| formula | symmetry | case | measured | theory | result |
|---|---|---|---|---|---|
| Pd2Si | P-62m | at 5 GPa | Pd2Si (C22, P-62m) at ambient pressure: a = 6.49, c = 3.43 Å; Pd2Si (hexagonal, large cell, P-62m) at ambient pressure: density 9.46 g/cm³ | DFT (PBEsol) | unit-cell parameter a 6.444 angstrom; unit-cell edge length c 3.390 angstrom; density 9.844 g/cm3; mean distance to the closest neighbouring atom 2.445 angstrom |
| rock-salt lithium hydride | - | - | a = 4.085 Å (rock salt, X-ray diffraction), density 0.77 g/cm³ (rock salt, X-ray density) | DFT (PBE) | unit-cell parameter a 4.002 angstrom; density 0.824 g/cm3; mean distance to the closest neighbouring atom 2.001 angstrom; smallest first-neighbour distance of hydrogen 2.001 angstrom; distance from H to its farthest first-shell neighbor 2.001 angstrom |
| AlB2N3 | Cmc2_1 | - | - | DFT (PBE) | unit-cell parameter a 2.733 angstrom; b 14.73 angstrom; unit-cell edge length c 4.373 angstrom; density 3.419 g/cm3; mean distance to the closest neighbouring atom 1.616 angstrom; smallest first-neighbour distance of boron 1.560 angstrom |
| MgPdTe4 | P21/c | -1% biaxial strain in the (010) plane | - | DFT (PBEsol) | unit-cell parameter a 6.651 angstrom; b 6.896 angstrom; unit-cell edge length c 6.831 angstrom; density 6.797 g/cm3; mean distance to the closest neighbouring atom 2.728 angstrom; smallest first-neighbour distance of tellurium 2.656 angstrom |